Computed values

formula & space group & system & theory & remark & result \\
\hline
Hf single atom on defective free-standing 1H-MoSe$_{2}$ monolayer with a seven-atom vacancy (1 Mo + its 6 Se neighbours) & - & - & rev-vdW-DF2 on r²SCAN+rVV10 geometries & the same calculation in r2SCAN+rVV10 missed its lab check; the empty opening is metastable & E$_{ads}$ at the most favorable site, referenced to the isolated atom, positive for binding 9.02 eV; transition-state energy relative to the isolated atom, for passage through the sheet -8.58 eV; ΔE at the most stable site, relative to an adatom on the defect-free sheet -6.92 eV; saddle-point energy for permeation through the sheet, relative to an adatom on the pristine sheet -6.47 eV \\
Co & Fm$\bar{3}$m, #225 & Ti_Co–Ti_Co defect pair, 108-site cell, d = 3.44 Å (sites 3.51 Å apart), 4 host neighbours in common, FM-aligned moments & RPBE on rescaled r²SCAN geometries & the same calculation in r2SCAN missed its lab check on indium's pairs in Cu and Ag & binding energy (positive for attraction) 0.064 eV \\
Cu & Fm$\bar{3}$m, #225 & substitutional Co-F pair (both on Cu sites), 108-site supercell, pair separation 2.09 Å, lattice-site separation 2.53 Å, 4 common host neighbors & DFT (r2SCAN) & this method missed its lab check on indium's pairs in Cu and Ag; a lower filling of the d orbitals may be missing & binding energy (positive for attraction) 0.065 eV \\
single Mg atom on free-standing ML 1H-WSe$_{2}$ with an in-plane Se divacancy, both vacancies in the top face at adjacent sites & - & - & r²SCAN+rVV10 & this method missed its lab check & E$_{ads}$ at the most favorable site, referenced to the isolated atom, positive for binding 1.59 eV; transition-state energy relative to the isolated atom, for passage through the sheet 1.99 eV; ΔE at the most stable site vs. bulk Mg 0.22 eV; ΔE$_{TS}$ for passing through the sheet (ref. bulk Mg) 3.80 eV; ΔE at the most stable site, relative to an adatom on the defect-free sheet -1.33 eV; saddle-point energy for permeation through the sheet, relative to an adatom on the pristine sheet 2.25 eV \\
NiAl & Pm$\bar{3}$m, #221 & interstitial-substitutional H-O pair, with O replacing Ni and displaced from the ideal lattice site,, CsCl prototype, 108 atoms in the defect-free supercell & RPBE on rescaled r²SCAN geometries & not checked against measurements; the lone H has another site of nearly the same energy; may include binding to the vacancy beside O & E$_{b}$ of the most stable configuration found (E$_{b}$ > 0 for attraction) 0.355 eV \\
Ti adatom on a free-standing 1H-MoTe$_{2}$ monolayer containing a single top-layer Te vacancy & - & - & rev-vdW-DF2 on r²SCAN+rVV10 geometries & the same calculation in r2SCAN+rVV10 missed its lab check & E$_{ads}$ at the most favorable site, referenced to the isolated atom, positive for binding 5.83 eV; transition-state energy relative to the isolated atom, for passage through the sheet -1.85 eV; ΔE at the most stable site, relative to an adatom on the defect-free sheet -3.87 eV; saddle-point energy for permeation through the sheet, relative to an adatom on the pristine sheet 0.11 eV \\
RuAl & Pm$\bar{3}$m, #221 & interstitial C paired with interstitial N, CsCl type structure, 108-site supercell, 4.21 Å apart, sharing 1 host neighbour, C beside 2 Al and 4 Ru, N beside 2 Al and 4 Ru & RPBE on rescaled r²SCAN geometries & not checked against measurements & binding energy (positive for attraction) 0.012 eV \\
one Cs atom on a free-standing 1H-MoSe$_{2}$ monolayer with an Se tetravacancy, two adjacent sites vacant in both the top and bottom faces & - & - & RPBE on r²SCAN+rVV10 geometries & the same calculation in r2SCAN+rVV10 missed its lab check & E$_{ads}$ at the most favorable site, referenced to the isolated atom, positive for binding 2.36 eV; transition-state energy relative to the isolated atom, for passage through the sheet 1.15 eV; ΔE at the most stable site, relative to an adatom on the defect-free sheet -1.35 eV; saddle-point energy for permeation through the sheet, relative to an adatom on the pristine sheet 2.16 eV \\